Computed values

Compound & Space group & Case & Method & Remark & Result & expt. \\
\hline
Zr3GeN & Cmcm & - & r²SCAN & - & a-axis lattice constant 3.498 Å; lattice parameter b 11.19 Å; unit-cell edge length c 8.637 Å & - \\
gamma-InSe & - & Au-for-In substitution (site 2 of 2), 1/14 substitution & r²SCAN & doubtful: it includes the strain energy of another functional's geometry & energy of substitution 2.08 eV & - \\
GaB4P4Sb & I-4 & neutral Sb vacancy, 40-atom cell, from the pure elements & LDA & doubtful: it includes the strain energy of another functional's geometry & energy of formation 4.24 eV & - \\
spinel SnGe$_{2}$N$_{4}$ & - & - & r²SCAN & - & harmonic average of the effective mass of holes over crystal directions 0.889 m_e; Voigt–Reuss–Hill shear modulus 133.8 GPa; modulus of elasticity (Hill average) 334.1 GPa; elastic constant C$_{11}$ 319.3 GPa; elastic constant C$_{12}$ 171.8 GPa; elastic constant C$_{44}$ 199.4 GPa & - \\
orthorhombic Cu$_{2}$NiO$_{3}$(010) & Pmmn & t$_{film}$ = 14.0 Å & LDA & not the ground state & total magnetic moment per atom 0.07 μB/atom & - \\
rhombohedral MgSc$_{2}$Au$_{4}$Al & R-3m & neutral Sc vacancy, cell size N$_{atoms}$ = 32 & PBEsol & - & density of states within about 0.4 eV of the Fermi energy 0.462 states/eV per atom & - \\
tetragonal Hf$_{5}$Se$_{4}$ & I4/m & Br-for-Se substitution, 1/12 substitution & r²SCAN & - & density of states within about 0.4 eV of the Fermi energy 0.437 states/eV per atom & - \\
orthorhombic Mn$_{5}$Co$_{6}$Si(001) & Immm & t$_{film}$ = 11.9 Å & r²SCAN & - & electron work function 4.63 eV & - \\
monoclinic ordered TiSi$_{0.75}$Ge$_{0.25}$ & P2/m & neutral Ge vacancy, 32-site supercell, all Δμ = 0 relative to the elemental phases & optB88-vdW & doubtful: it includes the strain energy of another functional's geometry & energy of formation 1.73 eV & - \\
orthorhombic Mg$_{2}$Cd$_{4}$SeTe$_{5}$ & Pmm2 & neutral Te vacancy (site 3 of 5), 24-site supercell, all Δμ = 0 relative to the elemental phases & LDA & doubtful: it includes the strain energy of another functional's geometry & energy of formation 2.95 eV & - \\
tetragonal AgSn(100) & I4/m & t$_{film}$ = 10.6 Å & LDA & - & electron work function 4.41 eV & - \\
RbAlSbH & R3m & (11-20) surface, 4.4 Å film & r²SCAN & - & EA 1.83 eV & - \\
rhombohedral RbLuPo$_{2}$ & R-3m & - & HSE06 & - & B$_{0}$ 26 GPa & - \\
orthorhombic Ca$_{2}$MgTe$_{3}$ & Immm & - & r2SCAN+D3(BJ) & - & atomic volume 29.9 Å3/atom & - \\
tetragonal In$_{2}$AlTe$_{4}$ & I-42m & Ge-for-In substitution, 1/8 substitution & PBEsol & - & a-axis lattice constant 6.923 Å; unit-cell edge length c 9.844 Å; average of the 4 shortest interatomic distances from the doping site 2.853 Å; volume change per atom -0.455 % & - \\
monoclinic SrGaF$_{5}$ & C2/c & - & SevenNet-l3i5 (machine-learned potential) & - & atomic volume 16.2 Å3/atom & - \\
trigonal ordered Sn$_{0.6}$Ge$_{0.4}$Se$_{2}$ & P-3m1 & In-for-Sn substitution (site 2 of 2), 1/9 substitution & HSE06 & doubtful: it includes the strain energy of another functional's geometry & energy of substitution 0.79 eV & - \\
tetragonal ordered CdS$_{0.25}$Se$_{0.5}$Te$_{0.25}$(100) & I-42m & t$_{film}$ = 6.1 Å & HSE06 & - & mean distance to the closest neighbouring atom 2.651 Å; separation of the film's two opposite outermost atomic planes 4.524 Å; smallest interatomic separation 2.591 Å & - \\
orthorhombic MnBiS$_{2}$Cl(010) & Pnma & t$_{film}$ = 7.7 Å & r2SCAN+rVV10 & not the ground state & highest spin magnetic moment among all atomic sites 4.460 μ_B & - \\
tetragonal NaAg$_{2}$AsO$_{4}$ & I-42m & - & r2SCAN+D3(BJ)-ATM & doubtful & harmonic average of the effective mass of holes over crystal directions 3.381 m_e & - \\
orthorhombic CrCuMn$_{2}$O$_{4}$F$_{4}$ & Immm & - & HSE06 & - & highest spin magnetic moment among all atomic sites 3.467 μ_B & - \\
monoclinic Mg$_{10}$NiRh$_{11}$P$_{2}$ & Cm & - & PBEsol & - & density of states within about 0.4 eV of the Fermi energy 0.352 states/eV per atom & - \\
orthorhombic SrLa$_{5}$Au$_{6}$(010) & Cmmm & t$_{film}$ = 7.9 Å & HSE06 & doubtful: it includes the strain energy of another functional's geometry & E$_{surf}$ 0.80 J m⁻² & - \\
rhombohedral Ba$_{2}$Pt$_{6}$GeAs & R-3m & - & HSEsol & - & density of states within about 0.2 eV of the Fermi energy 0.346 states/eV per atom & - \\
tetragonal Hf$_{2}$RhNiCu$_{2}$Al$_{2}$ & P-4m2 & Pd-for-Rh substitution, 1/4 substitution & vdW-DF2 & - & density of states within about 0.4 eV of the Fermi energy 0.496 states/eV per atom & - \\
monoclinic U$_{2}$SiGeO$_{7}$N & C2 & intermediate defect pair & PBEsol & - & net magnetic moment of the simulation cell (spin only) 6 μ_B; highest spin magnetic moment among all atomic sites 1.429 μ_B; pair interaction energy (negative = attractive) 0.161 eV & - \\
trigonal Bi$_{2}$InSb$_{3}$Te$_{9}$ & P3m1 & - & r2SCAN+D3(BJ) & - & a-axis lattice constant 4.319 Å; unit-cell edge length c 30.91 Å & - \\
In4Ga2As3Sb3 & Pm & neutral Ga-on-As antisite (site 2 of 3), 24-atom cell & r²SCAN & - & density of states within about 0.4 eV of the Fermi energy 0.180 states/eV per atom & - \\
La2Au6Al & P-3m1 & neutral Au interstitial, 27-atom cell & HSE06 & - & density of states within about 0.4 eV of the Fermi energy 0.406 states/eV per atom & - \\
A15 V$_{3}$Pd & - & W-for-Pd substitution, 1/8 substitution & r2SCAN+SOC & - & energy of substitution 0.03 eV & - \\
TaWS4 & Pmmn & sheet, 2 layers & rev-vdW-DF2 & - & density of states within about 0.2 eV of the Fermi energy 0.402 states/eV per atom & - \\
L10 NiFe & - & - & LDA & - & density of states within about 0.4 eV of the Fermi energy 0.978 states/eV per atom; degree of spin polarisation around E$_{F}$ -3.53 %; highest spin magnetic moment among all atomic sites 2.364 μ_B; magneto-crystalline anisotropy energy per atom (positive values indicate an easy axis) 0.063 meV/atom; volumetric magnetocrystalline anisotropy K$_{mc}$ (positive for easy axis, negative for easy plane) 0.981 MJ/m³; orbital magnetic moment of the most magnetic element 0.048 μ_B & Fe0.5Ni0.5 (alloy, Fm-3m): ordered moment 2.6 μB (for Fe, neutron diffraction and magnetometry); NiFe (L1_0, P4/mmm): magnetic anisotropy constant 1.3 MJ/m³ (298 K) \\